First-principles data

At the transition-state theory with Eckart tunneling on r2SCAN-D4//ωB97X-D3(BJ) level, the gas-phase ligand exchange Pt(acac)2 + BH3 → PtH(acac) + BH2OC(CH3)(CHC(CH3)(O)) (acac: acetylacetonate) (remark: not checked against measurements; the pair may be trapped as a complex) shows a log10 rate constant (cm3 molecule-1 s-1, 100 °C, high-P limit) of -17.2, a log10 rate constant (cm3 molecule-1 s-1, 200 °C, high-P limit) of -16.4, a log10 rate constant (cm3 molecule-1 s-1, 300 °C, high-P limit) of -15.8 and a log10 rate constant (cm3 molecule-1 s-1, 400 °C, high-P limit) of -15.4.
At the transition-state theory with Eckart tunneling on CCSD(T)//ωB97X-D3(BJ) level, the gas-phase protolysis MoO2I2 + HCl → MoO2ClI + HI (remark: the same calculation in ωB97M-V missed its lab check on rates; its basis overbinds saddles with such heavy atoms, so the barrier is probably too low) shows a log10 rate constant (cm3 molecule-1 s-1, 100 °C, high-P limit) of -21.8, a log10 rate constant (cm3 molecule-1 s-1, 200 °C, high-P limit) of -20.0, a log10 rate constant (cm3 molecule-1 s-1, 300 °C, high-P limit) of -18.7 and a log10 rate constant (cm3 molecule-1 s-1, 400 °C, high-P limit) of -17.8.
According to transition-state theory with Eckart tunneling on r2SCAN-D4//ωB97X-D3(BJ), the gas-phase reaction Si(CH3)3(N(CH3)2) + cyclo[OSiH2OSiH2OSiH2OSiH2] → Si(CH3)3(OSiH2OSiH2OSiH2OSiH2N(CH3)2) (second reactant: a molecular model of a siloxane ring of four Si; surface modeled: silica) (remark: not checked against measurements) has a log10 rate constant (cm3 molecule-1 s-1, 100 °C, high-P limit) of -32.3, a log10 rate constant (cm3 molecule-1 s-1, 200 °C, high-P limit) of -29.2, a log10 rate constant (cm3 molecule-1 s-1, 300 °C, high-P limit) of -27.1 and a log10 rate constant (cm3 molecule-1 s-1, 400 °C, high-P limit) of -25.7.
At the transition-state theory with Eckart tunneling on PW6B95-D3(BJ)//ωB97X-D3(BJ) level, the gas-phase reaction Al(CH3)3 + SiH(NH2)3 → AlH(CH3)2 + Si(CH3)(NH2)3 (second reactant: a molecular model of a hydride on nitride; surface modeled: silicon nitride) (remark: not checked against measurements; the pair has a much lower bound form, so the molecule may stay on the site instead; another of the model's groups binds in the highest saddle, which may lie too low) shows a log10 rate constant (cm3 molecule-1 s-1, 100 °C, high-P limit) of -21.0, a log10 rate constant (cm3 molecule-1 s-1, 200 °C, high-P limit) of -20.0, a log10 rate constant (cm3 molecule-1 s-1, 300 °C, high-P limit) of -19.3 and a log10 rate constant (cm3 molecule-1 s-1, 400 °C, high-P limit) of -18.8.
According to transition-state theory with Eckart tunneling on ωB97M-V//ωB97X-D3(BJ), the gas-phase reaction SiCl(CH3)3 + Si(O)(OSiH3)3 → SiCl(CH2)(CH3)2 + Si(OH)(OSiH3)3 (second reactant: a molecular model of a non-bridging oxygen, which is an Si-O radical; surface modeled: silica) (remark: not checked against measurements; overstated, as the saddle lies below the reactants) has a log10 rate constant (cm3 molecule-1 s-1, 100 °C, high-P limit) of -15.1, a log10 rate constant (cm3 molecule-1 s-1, 200 °C, high-P limit) of -15.5, a log10 rate constant (cm3 molecule-1 s-1, 300 °C, high-P limit) of -15.7 and a log10 rate constant (cm3 molecule-1 s-1, 400 °C, high-P limit) of -15.8.
At the transition-state theory with Eckart tunneling on PBE0-D3(BJ)//ωB97X-D3(BJ) level, the gas-phase reaction TaF5 + N2H4 → Ta(NH2NH)F4 + HF (remark: the same calculation in ωB97M-V missed its lab check on rates; the pair may be trapped as a complex) shows a log10 rate constant (cm3 molecule-1 s-1, 100 °C, high-P limit) of -16.5, a log10 rate constant (cm3 molecule-1 s-1, 200 °C, high-P limit) of -16.1, a log10 rate constant (cm3 molecule-1 s-1, 300 °C, high-P limit) of -15.7 and a log10 rate constant (cm3 molecule-1 s-1, 400 °C, high-P limit) of -15.4.
According to transition-state theory with Eckart tunneling on ωB97M-V//ωB97X-D3(BJ), the gas-phase protolysis NbCl5 + HI → NbCl4I + HCl (remark: this method missed its lab check on rates) has a log10 rate constant (cm3 molecule-1 s-1, 100 °C, high-P limit) of -18.1, a log10 rate constant (cm3 molecule-1 s-1, 200 °C, high-P limit) of -17.0, a log10 rate constant (cm3 molecule-1 s-1, 300 °C, high-P limit) of -16.3 and a log10 rate constant (cm3 molecule-1 s-1, 400 °C, high-P limit) of -15.7.
According to transition-state theory with Eckart tunneling on ωB97M-V//ωB97X-D3(BJ), the gas-phase reaction Rh(CH2CHCH2)(CO)2 + HCOOH → Rh(HCOO)(CO)2 + CH3CHCH2 (remark: this method missed its lab check on rates; part of the path wasn't followed, so the barrier may be higher) has a log10 rate constant (cm3 molecule-1 s-1, 100 °C, high-P limit) of -24.3, a log10 rate constant (cm3 molecule-1 s-1, 200 °C, high-P limit) of -22.4, a log10 rate constant (cm3 molecule-1 s-1, 300 °C, high-P limit) of -21.1 and a log10 rate constant (cm3 molecule-1 s-1, 400 °C, high-P limit) of -20.2.
At the transition-state theory with Eckart tunneling on PW6B95-D3(BJ)//ωB97X-D3(BJ) level, the gas-phase protolysis MoO2Br2 + (CH3)3CNH2 → MoO2((CH3)3CNH)Br + HBr (remark: the same calculation in ωB97M-V missed its lab check on rates) shows a log10 rate constant (cm3 molecule-1 s-1, 100 °C, high-P limit) of -21.0, a log10 rate constant (cm3 molecule-1 s-1, 200 °C, high-P limit) of -19.8, a log10 rate constant (cm3 molecule-1 s-1, 300 °C, high-P limit) of -19.1 and a log10 rate constant (cm3 molecule-1 s-1, 400 °C, high-P limit) of -18.5.
At the transition-state theory with Eckart tunneling on CCSD(T)//ωB97X-D3(BJ) level, the vapor-phase ligand metathesis of TaF5 with SiH2Cl2 giving TaHF4 and SiHCl2F (remark: not checked against measurements; its basis overbinds saddles with such heavy atoms, so the barrier is probably too low) shows a log10 rate constant (cm3 molecule-1 s-1, 100 °C, high-P limit) of -23.8, a log10 rate constant (cm3 molecule-1 s-1, 200 °C, high-P limit) of -21.9, a log10 rate constant (cm3 molecule-1 s-1, 300 °C, high-P limit) of -20.7 and a log10 rate constant (cm3 molecule-1 s-1, 400 °C, high-P limit) of -19.8.
At the transition-state theory with Eckart tunneling on PBE0-D3(BJ)//ωB97X-D3(BJ) level, the gas-phase reaction Hf(CH3O)(MeCp)2(CH3) + SiH3NHSiH3 → Hf(N(SiH3)2)(MeCp)2(CH3) + CH3OH (second reactant: a molecular model of an imide bridge; surface modeled: silicon nitride) (remark: not checked against measurements) shows a log10 rate constant (cm3 molecule-1 s-1, 100 °C, high-P limit) of -25.1, a log10 rate constant (cm3 molecule-1 s-1, 200 °C, high-P limit) of -23.5, a log10 rate constant (cm3 molecule-1 s-1, 300 °C, high-P limit) of -22.4 and a log10 rate constant (cm3 molecule-1 s-1, 400 °C, high-P limit) of -21.5.
At the transition-state theory with Eckart tunneling on PW6B95-D3(BJ)//ωB97X-D3(BJ) level, the gas-phase ligand exchange Mo(CH2CHCH2)Cp(CO)2 + AlCl3 → Mo(CH2CHCH2)Cl(CO)2 + AlCpCl2 (remark: not checked against measurements; in ωB97M-V at 300 °C it's limited by the products' separation, so only an upper bound) shows a log10 rate constant (cm3 molecule-1 s-1, 100 °C, high-P limit) of -29.7, a log10 rate constant (cm3 molecule-1 s-1, 200 °C, high-P limit) of -25.0, a log10 rate constant (cm3 molecule-1 s-1, 300 °C, high-P limit) of -21.9 and a log10 rate constant (cm3 molecule-1 s-1, 400 °C, high-P limit) of -19.8.